Simulation summary

HSE06 gives a Zn substitutional on Ga (site 6 of 6) in Ga₆AlP₂As₅ [Cm] (1 in every 12 substituted) a calculated maximum gap around the Fermi energy of 1.639 eV and a calculated gap between the highest occupied and lowest unoccupied levels of 0.000 eV.
TASK gives wurtzite-stannite Cu₂MnSiSe₄ a maximum local spin moment of 4.531 μ_B.
r2SCAN+rVV10 predicts that intermetallic Ir₅CuAl₄ [P4/mmm] has an electronic DOS in a window of about ±0.2 eV centered on the Fermi energy of 0.242 states/eV per atom.
HSE06 gives SnBi₂As₂S₇ [Cm] a calculated Eg of 0.34 eV.
HSE12s predicts that a neutral Y interstitial in Y2Pt3CuGa4 [P-4m2] (30-atom cell) has an electronic DOS in a window of about ±0.4 eV centered on the Fermi energy of 0.391 states/eV per atom.
PBEsol gives Hf6GeAs2 [P31m] an electronic DOS in a window of about ±0.4 eV centered on the Fermi energy of 0.452 states/eV per atom.
SevenNet-l3i5 (machine-learned potential) predicts that intermetallic SmPdZn [P-62m] (remark: doubtful: it relaxed to a cell whose proportions differ from the given one's by over 8%) has a formation energy per atom of -0.72 eV atom⁻¹.
HSEsol gives neutral N on the B site in CsBC₄N₄ [I4₁/a] (40-atom supercell) a calculated maximum gap around the Fermi energy of 3.456 eV and a calculated gap between the highest occupied and lowest unoccupied levels of 3.456 eV.
PBEsol predicts that intermetallic AgAu₃Al₂ [Amm2] has a density ρ of 12.96 g/cm³, a nearest-neighbor distance averaged over all atoms of 2.696 Å, a unit-cell edge length a of 4.674 Å, a b of 4.670 Å, a c-axis length of 8.837 Å and a mean Au–neighbor distance (14 nearest neighbors) of 2.952 Å.
r2SCAN+D3(BJ) gives a neutral Cu interstitial in CdHgSeTe [P3m1] (48-atom simulation cell, with respect to the elemental phases) (remark: doubtful) a formation enthalpy of 1.10 eV.
r²SCAN gives the (11-20) surface of Hf2CSe [R3m] (10.1 Å film) a workfunction of 3.84 eV.
LDA gives intermetallic YRhGa(010) [Pnma] (8.5 Å slab) a workfunction of 3.62 eV.